DFT results

When W3Mo5N8 (space group P3m1) is calculated with PET-OMat-S (machine-learned potential) (remark: without LO-TO splitting), the maximum zone-center phonon frequency (no LO-TO splitting) is 624 cm-1.